Computed values

Crystal & Space group & System & Theory & Computed minimum direct band gap [eV] & measured \\
\hline
theta-Al2O3 & C2/m & +1% biaxial strain in the (001) plane & PBEsol & 4.651 & unstrained Al2O3 (α (sapphire), R-3c): band gap 8.8 eV \\
HfSSe & - & free-standing 2D crystal & r2SCAN & 1.970 & - \\
Ti2SiGeN4O2 & P1 & +1% biaxial strain in the (001) plane & PBEsol & 2.530 & - \\
CdI2-type magnesium dibromide & - & - & GW (G₀W₀@PBE) & 6.436 & band gap 8.2 eV \\
33R-carborundum & - & uniaxial strain ∥ [11$\bar{2}$0]: +3% & mBJ & 4.074 & unstrained SiC (cubic, F-43m): smallest direct gap 6.0 eV (300 K) \\
Zn$_{5}$Mg$_{2}$O$_{7}$ & #8 & - & PBEsol & 1.237 & - \\
gallium(III) phosphide (GaP) & - & - & PBE0 & 3.355 & smallest direct gap 2.9 eV (extrapolated to 0 K, photoconductivity) \\
Pb2SnSe2Te & P3m1 & at 1.5 GPa & HSE06@PBE & 0.453 & - \\
AlYSe$_{3}$ & #194 & - & PBE0@PBE & 1.663 & - \\
aluminium antimonide (AlSb) & - & +1.2% biaxial strain parallel to (111) & HSE06@PBE & 1.937 & unstrained AlSb (F-43m): smallest direct gap 2.3 eV (300 K) \\
TiZrPbSrO$_{6}$ & #99 & in the BaPbZrTiO$_{6}$ lattice & PBEsol & 2.245 & - \\
SiGe & P-3m1 & - & HSE03 & 1.118 & - \\